Compound	Functional	Stark difference dipole along z [D]
NV⁻ center in 3C-SiC with three side C atoms under (−2, −2, +1)% strain	ΔSCF r²SCAN with Berry-phase dipoles	-0.467
negatively charged NV center in diamond at a strain of (−0.4%, −0.4%, 0%)	ΔSCF r²SCAN with Berry-phase dipoles	2.25